Simulation summary

At the G0W0@ωB97X-D3(BJ)//ωB97X-D3(BJ) level, gaseous SiFCl3 (name: trichlorofluorosilane) (remark: not checked against measurements) shows a binding energy of occupied level 9 (counted from the highest, with levels of like energy grouped) of 26.1 eV, a binding energy of occupied level 10 (counted from the highest, with levels of like energy grouped) of 27.0 eV and a binding energy of occupied level 11 (counted from the highest, with levels of like energy grouped) of 38.3 eV.
At the G0W0@ωB97X-D3(BJ)//ωB97X-D3(BJ) level, gaseous SiMe(vinyl) (name: methyl(vinyl)silicon) (remark: not checked against measurements) shows a binding energy of occupied level 9 (counted from the highest, with levels of like energy grouped) of 22.5 eV and a binding energy of occupied level 10 (counted from the highest, with levels of like energy grouped) of 24.4 eV.
According to G0W0@ωB97X-D3(BJ)//ωB97X-D3(BJ), gaseous (SiF3)2O (name: hexafluorodisiloxane) (remark: not checked against measurements) has a binding energy of occupied level 9 (counted from the highest, with levels of like energy grouped) of 20.7 eV, a binding energy of occupied level 10 (counted from the highest, with levels of like energy grouped) of 22.1 eV, a binding energy of occupied level 11 (counted from the highest, with levels of like energy grouped) of 33.3 eV, a binding energy of occupied level 12 (counted from the highest, with levels of like energy grouped) of 38.5 eV and a binding energy of occupied level 13 (counted from the highest, with levels of like energy grouped) of 39.3 eV.
At the G0W0@ωB97X-D3(BJ)//ωB97X-D3(BJ) level, gaseous B(GeH3)Cl2 (name: dichloro(germyl)borane) (remark: not checked against measurements) shows a binding energy of occupied level 9 (counted from the highest, with levels of like energy grouped) of 25.6 eV and a binding energy of occupied level 10 (counted from the highest, with levels of like energy grouped) of 26.6 eV.
According to G0W0@ωB97X-D3(BJ)//ωB97X-D3(BJ), gaseous BMe3(NH3) (name: amminetrimethylboron) (remark: not checked against measurements) has a binding energy of occupied level 9 (counted from the highest, with levels of like energy grouped) of 21.1 eV, a binding energy of occupied level 10 (counted from the highest, with levels of like energy grouped) of 22.3 eV and a binding energy of occupied level 11 (counted from the highest, with levels of like energy grouped) of 29.8 eV.
At the G0W0@ωB97X-D3(BJ)//ωB97X-D3(BJ) level, gaseous COI2 (name: diiodooxocarbon) (remark: not checked against measurements) shows a binding energy of occupied level 9 (counted from the highest, with levels of like energy grouped) of 22.1 eV, a binding energy of occupied level 10 (counted from the highest, with levels of like energy grouped) of 23.3 eV and a binding energy of occupied level 11 (counted from the highest, with levels of like energy grouped) of 34.1 eV.